1. vacuum-separated ZrO2 (-111) slab containing 8 cation layers and constructed from the monoclinic structure (space group P21/c), each surface carrying 4 added H2O per 44 Å²: r2SCAN+rVV10 (remark: not checked against measurements; some molecules are loosely bound and turn easily; sensitive to the arrangement of H) mean bond distance from O to its 3 nearest-neighbor cations at the surface where the vacuum level is higher 2.14 Å, mean Bader charge qB of oxygen with 3 cation neighbours at the face where the vacuum level is higher -1.32 e, mean bond distance from O to its 4 nearest-neighbor cations at the surface where the vacuum level is higher 2.19 Å, mean Bader charge qB of oxygen with 4 cation neighbours at the face where the vacuum level is higher -1.36 e, average bond distance d_avg on the higher-vacuum-level face for OH coordinated by 1 cation 2.17 Å, mean Bader charge on OH coordinated to 1 cation on the higher-vacuum-level side -0.70 e
2. substrate-free HfO2 film with a thickness of 8 cation layers, cut parallel to the (011) plane of the polar Pca21 crystal, polar axis along c, under +3% biaxial strain, clean surfaces labeled by the as-cut polarization: r2SCAN+rVV10 (remark: not checked against measurements; the film left that phase as it relaxed, and what it became depends on the search) avg. O bond length (O CN = 3, positive polar face) 2.17 Å, average q_Bader of O bound to 3 cations (P+ face) -1.32 e
3. a free-standing (101) film of 4 cation layers cut from tetragonal (P42/nmc) Hf0.5Zr0.5O2, indexed on a 3.6 × 3.6 × 5.2 Å cell, Hf and Zr in alternate planes, bare: r2SCAN+rVV10 (remark: not checked against measurements) mean bond distance from O to its 3 nearest-neighbor cations at the surface where the vacuum level is higher 2.23 Å, mean Bader charge qB of oxygen with 3 cation neighbours at the face where the vacuum level is higher -1.34 e, mean bond distance from O to its 4 nearest-neighbor cations at the surface where the vacuum level is higher 2.20 Å, mean Bader charge qB of oxygen with 4 cation neighbours at the face where the vacuum level is higher -1.34 e
4. a free-standing (10-10) film of 6 cation layers cut from wurtzite (P63mc) ZnO, bare: r2SCAN+rVV10 (remark: not checked against measurements) average bond length of 3-fold coordinated surface O 1.89 Å, average Bader charge of 3-fold coordinated surface O -1.22 e, average bond length of 4-fold coordinated surface O 1.95 Å, average Bader charge of 4-fold coordinated surface O -1.25 e